Calculations on ZnPt5Mn2(100) surface (space group Pbam) (t_film = 13.6 Å) with MACE-MPA-0 (machine-learned potential) yield a γ_surf of 1.95 J/m2.

Calculations on a neutral vacant Pt site in Cu2PtFe (space group P4mm) (32-atom supercell, referenced to the pure elements) with r²SCAN yield an energy of formation of 2.10 eV.

Calculations on Sc5RuNi2 (space group I4/mcm) with vdW-DF3-opt1 yield a N(E) within ~0.4 eV of EF of 0.947 states/eV per atom.

Calculations on a neutral Mg vacancy (site 3 of 3) in Mg3MoO6 (space group R3) (70-atom cell) with HSE yield a calculated largest Eg near the Fermi energy of 3.196 eV, a calculated E_LUMO − E_HOMO of 0.243 eV, a cell spin magnetic moment of 2 Bohr magnetons and a maximum spin magnetic moment on a single atom of 0.326 Bohr magnetons.